Calculated properties

When the reaction of GeF$_3$–OGe(OH)$_3$ (model compound for GeO$_2$) with HF and the H$_3$O⁺ ion that cleaves the Ge–O linkage in water (1 M pre-complexed etchant, +3 explicit H2O, associative route) is calculated with ωB97M-V/C-PCM//B3LYP-D4 (remark: this method missed its lab check; the change with temperature is unreliable), the log₁₀(k$_{TST}$/s⁻¹) per bond (80 °C, [preassociated etchant] = 1 M) is 4.0.
When SiH$_3$N(CH$_3$)$_2$* → SiH$_2$N(CH$_3$)$_2$* + H* on F-precovered, Si-terminated tetragonal WSi$_2$(112) (14.5 F/nm²) (cell cross-section 1.24 nm^2) is calculated with RPBE//rev-vdW-DF2 (remark: the layer has a lower arrangement that the search missed; the surface itself rearranges; the layer rearranges into a higher form than its reference, and a lower one may exist; may include a further rebuilding of the surface; it binds differently on the clean surface), the ΔE$_{TS}$ relative to the clean surface (gas-phase reference for both) is 2.01 eV.
We ran r2SCAN ΔSCF on the $\mathrm{Zr_{Sc}}$–$\mathrm{V_{Sc}}$ pair in bixbyite scandium oxide (charge -2, on the Sc site with 6 O at 2.12 Å and the Sc site with 6 O at 2.08 to 2.16 Å, atom: O with 3 Sc at 1.97 to 2.08 Å, 2.4 Å from the defect) (remark: such values missed their lab check) and found that its O 1s core-level shift relative to the perfect crystal is -1.19 eV, its O 1s initial-state CLS vs. defect-free bulk is -1.14 eV and its final-state relaxation contribution to the O 1s BE shift from the perfect-lattice value is -0.05 eV.
When $\mathrm{La_{Si}}$ in nickel disilicide (NiSi$_2$) (space group Fm$\bar{3}$m) (chemical potentials bounded by the elemental phases or spontaneous vacancy formation, competing compounds not considered) is calculated with r2SCAN (remark: not checked against measurements), the La impurity formation energy in the Ni-rich limit, referenced to bulk La is 3.03 eV and the La impurity formation energy in the Si-rich limit, referenced to bulk La is 3.20 eV.
When an O vacancy with 2 La in place of 2 Hf beside it near the interface of orthorhombic HfO2(100) on amorphous SiO2 (0.3 Å from interface 1, on the orthorhombic HfO$_2$ side) is calculated with TASK (remark: one site in one model; the same calculation in HSE06 missed its lab check), the ε(0/-2) above the valence band of orthorhombic-phase HfO$_2$ is 4.57 eV.
We ran r2SCAN+rVV10 on rescaled r2SCAN geometries on O migration by the interstitial mechanism in Ta4N5 (space group I4/m) (remark: not checked against measurements) and found that its activation barrier for 3D migration neglecting zero-point vibrational energy is 2.61 eV and its ZPE-corrected 3D migration barrier (ZPE from r2SCAN) is 2.58 eV.
When the gas-phase Rh(C$_2$H$_4$)$_2$(acac) + SiH$_2$Cl$_2$ oxidative addition yielding RhH(SiHCl$_2$)(C$_2$H$_4$)$_2$(acac) (acac: acetylacetonate) is calculated with PW6B95-D3(BJ)//ωB97X-D3(BJ) (remark: the same calculation in ωB97M-V missed its lab check on transition metals' reaction enthalpies; a species has a lower, rearranged form), the molar reaction enthalpy Δ$_r$H at T = 298 K is -22.8 kJ/mol.
We ran r2SCAN+rVV10 on polar Pca2₁ ZrO$_2$ with cation-site fractions of 3.12% Mg and 3.12% W (zero pressure, single Zr$_{30}$MgWO$_{64}$ SQS realization, lowest switching path found with all atoms free to move independently, 32 f.u.) (remark: not checked against measurements) and found that its ferroelectric switching barrier is 22.2 meV per formula unit.
We ran r2SCAN on $\mathrm{B_{Mg}}$ in magnesium oxide (MgO) (space group Fm$\bar{3}$m) (charge -1, C4v symmetry, atom: the defect's B, with 1 O as neighbours) and found that its highest local vibrational mode (LVM) frequency with only this atom allowed to move is 800 1/cm, its second-highest vibrational wavenumber from the single-atom partial Hessian (all other atoms frozen) is 455 1/cm and its Einstein wavenumber along the softest principal axis (all other atoms fixed) is 449 1/cm.
When RhCl(CO)$_2$* → RhCl(CO)* + CO* on Rh(211) precovered with 11.2 H atoms/nm² (cell cross-section 1.07 nm^2) is calculated with rev-vdW-DF2 (remark: this method missed its lab check on clean surfaces' barriers; the barrier may be too high, as the path starts above the reactants' lowest state), the forward barrier E$_a$,fwd, referenced to the adsorbed reactant is 0.30 eV and the ΔE$_{TS}$ relative to the clean surface (gas-phase reference for both) is 0.86 eV.
We ran HSE06+D3(BJ) on V_O near the interface of amorphous Al$_2$O$_3$ deposited on monolayer WSe$_2$ (within a-Al$_2$O$_3$, 4.8 Å beyond interface 1, first shell of 3 Al) (remark: one site in one model; one charge is only metastable; includes a wider rearrangement of the stack; a lower structure may be missing; this method missed its lab check; includes rebonding) and found that its ΔQ = (Σ m$_i$ ΔR_i²)^½ between charge states +2 and +1 is 13.6 amu^½ Å.
When AlN constrained to the flat-layered hexagonal structure with Y (25% of total cations) segregated to every second cation layer along [0001] (supercell of Al$_{36}$Y$_{12}$N$_{48}$, σ$_{ij}$ = 0 for all components) is calculated with r2SCAN+rVV10, the effective number of nearest neighbors of Al is 4.2, the d$_{mean}$(Al), bond length is 1.960 Å, the effective number of nearest neighbors of Y is 4.8, the d$_{mean}$(Y), bond length is 2.240 Å, the effective number of nearest neighbors of N is 3.9 and the d$_{mean}$(N), bond length is 1.998 Å.